DFT results

compound, system, functional, remark, result
a-InGaZnO (In:Ga:Zn = 1:1:4), "O atom (bonded to 3 In and 1 Zn; to 3 In and 2 Zn without the defect; 3.08 Å from the defect) at an O vacancy holding two H (charge 0; as two H on metals; the missing O was bonded to 1 In and 3 Zn; nearest metals Zn at 1.9 Å, Zn at 2.1 Å, Zn at 2.3 Å, In at 2.6 Å and Zn at 3.1 Å)", HSE06 on r2SCAN geometries, such values missed their lab check; a learned potential made the glass, NQCC C_Q for ¹⁷O -0.77 MHz
amorphous gallium zinc oxide with an atomic Ga:Zn ratio of 1:5, "O atom (bonded to 2 Ga and 1 Zn; 3.04 Å from the defect) at an O vacancy holding two H (charge 0; as two H on metals; the missing O was bonded to 2 Ga and 1 Zn; nearest metals Ga at 1.7 Å, Zn at 1.9 Å, Ga at 2.9 Å, Zn at 3.4 Å and Zn at 3.6 Å)", r2SCAN meta-GGA, such values missed their lab check; a learned potential made the glass; includes a lasting rearrangement of the glass, NQCC C_Q for ¹⁷O 5.90 MHz; asymmetry parameter of the nuclear quadrupole interaction 0.37
amorphous form of InGaZnO₄, "O atom (bonded to 1 In and 2 Zn; to 1 In, 1 Ga and 2 Zn without the defect; 3.49 Å from the defect) at interstitial H (charge +1; as a hydroxyl; nearest metals Ga at 2.4 Å, Zn at 2.6 Å, Ga at 2.6 Å, Ga at 3.1 Å and Zn at 3.1 Å)", LAK on r2SCAN geometries, "such values missed their lab check; a learned potential made the glass; the sign means little, as η is near 1", NQCC C_Q for ¹⁷O -2.47 MHz
amorphous In-Ga-Zn oxide (In:Ga:Zn = 3:1:2), "O atom (bonded to 2 In and 1 Zn; 3.48 Å from the defect) at an O vacancy (charge 0; the missing O was bonded to 1 In and 3 Zn; nearest metals In at 1.7 Å, Zn at 2.0 Å, Zn at 2.3 Å, Zn at 2.5 Å and Zn at 3.4 Å)", r2SCAN meta-GGA, such values missed their lab check; a learned potential made the glass; it may ionize in a larger cell, NQCC C_Q for ¹⁷O 5.64 MHz; asymmetry parameter of the nuclear quadrupole interaction 0.24